## MgPo (F-43m)
r²SCAN+SOC results
volume: 37.0 Å³ per atom